PET-OMat-S (machine-learned potential) predicts that ordered CdS0.5Se0.5 in I-42d has a volume per atom of 28.0 Å^3/atom.

PET-OMat-S (machine-learned potential) predicts that NbIrCo4 in F-43m has an isotropic shear modulus μ (Hill approximation) of 87.32 GPa, a Hill-averaged Young's modulus of 228.0 GPa, a C11 of 316.2 GPa, a C12 of 135.3 GPa, a C44 of 85.28 GPa and a ν (Hill average) of 0.306.

PET-MAD-S 1.6 (machine-learned potential) gives ordered In0.5Sc1.5NAs in P3m1 a volume per atom of 20.5 Å^3/atom.

r²SCAN gives Co2AgSi2 in P4/mbm (on the lattice of Co2CuSi2) an average nearest-neighbor distance of 2.339 Å and an average nearest-neighbor distance at the 14-coordinate Ag site of 2.695 Å.

GGA-PBEsol gives Pt2Ag3 in R-3m a C33 of 267.8 GPa, a C44 of 35.50 GPa, a ν (Hill average) of 0.355, a polycrystalline longitudinal elastic wave velocity vl of 4.152 km s⁻¹, a vt (polycrystal) of 1.969 km s⁻¹ and a Debye temperature ΘD from the average sound velocity of 263.0 K.

LDA predicts that MgCu2GeTe4 in I-42m has a volume per atom of 27.2 Å^3/atom.

BLYP gives ordered Sn0.5Ge0.5S0.75Se0.25 in Cm (+2% biaxial strain in the (001) plane, other dimensions held) a calculated energy band gap of 0.35 eV.

MACE-MPA-0 (machine-learned potential) gives Sc2GaP in Cmcm (-1% biaxial strain in the (001) plane) a lowest zone-centre optic mode frequency (negative when imaginary) of 78.26 cm-1.

PET-OMat-S (machine-learned potential) predicts that ordered Mg0.5Zn1.5Ag in P6/mmm has an isotropic shear modulus μ (Hill approximation) of 33.53 GPa, a Hill-averaged Young's modulus of 87.43 GPa, a C11 of 115.6 GPa, a C12 of 52.40 GPa, a C13 of 45.22 GPa and a C33 of 154.8 GPa.

PET-MAD-S 1.6 (machine-learned potential) gives Mg2STe in R3m a volume per atom of 27.8 Å^3/atom.

r2SCAN+rVV10 predicts that RbLi2InBr5Cl in P1 (at 1 GPa) has a volume per atom of 29.3 Å^3/atom.

r2SCAN+rVV10 gives ordered Cd0.5Zn0.5Te in R3m a volume per atom of 31.3 Å^3/atom.

rVV10 gives Tl3Ga3SeS2Te3 in P1 a longest S–X distance (X = first-shell neighbor) of 2.280 Å.

PET-MAD-S 1.6 (machine-learned potential) gives chalcopyrite copper indium diselenide in I-42d (+1.6% uniaxial strain along [110]) a ΔE vs. the undeformed cell of 1.044 meV/atom and an applied uniaxial stress (σ > 0 for tension) of 0.866 GPa.

vdW-DF3-opt2 predicts that SrCaBiSbO6 in R3 (remark: doubtful: the cell and its end members may not have kept one structure) has a mixing enthalpy with respect to R3 Ca2BiSbO6 and R3 Sr2BiSbO6 of 12.60 meV/atom.

r²SCAN gives Sr4ZnCdBi4 in Cm an a-axis lattice constant of 18.05 Å, a b of 4.830 Å, a cell parameter along the c axis of 8.013 Å, a calculated density of 6.485 g/cm³, an average nearest-neighbor distance of 3.092 Å and a β (conventional cell) of 91.03 °.

r2SCAN+SOC predicts that NbAgAu3 in Cm has a density of states within about 0.4 eV of the Fermi energy of 0.694 states/eV per atom and a mixing enthalpy with respect to I4/m NbAu4 and I4/m NbAg4 of -43.67 meV/atom.

vdW-DF2 predicts that Co2AlGe2 in P-3m1 (-2% biaxial strain in the (0001) plane) has a density of states within about 0.2 eV of the Fermi energy of 0.382 states/eV per atom, a ΔE vs. the undeformed cell of 5.582 meV/atom and an average in-plane stress (tensile positive) of -3.107 GPa.

CHGNet 0.3.0 (machine-learned potential) gives Sr2Mn2OTe2F2 in I4/mmm (-1.5% uniaxial strain along [110], other dimensions held) a lowest zone-centre optic mode frequency (negative when imaginary) of 37.56 cm-1.

PET-OMat-S (machine-learned potential) predicts that Li2Ga2Se3Te in C2 has a heat of formation of -0.84 eV per atom.

r²SCAN gives Ra2YMoO6 in Fm-3m a lowest zone-centre optic mode frequency (negative when imaginary) of 88.58 cm-1.

TM predicts that RbTl2NbSe4 in I-42m has a volume per atom of 31.1 Å^3/atom.

r²SCAN predicts that TlLiZn3O4 in Cm has a calculated density of 7.017 g/cm³, an average nearest-neighbor distance of 2.025 Å, an a-axis lattice constant of 11.09 Å, a b of 3.428 Å, a cell parameter along the c axis of 8.021 Å and a β (conventional cell) of 133.0 °.

r2SCAN+SOC gives Ti4CN3 in P2/m a heat of formation of -1.57 eV per atom.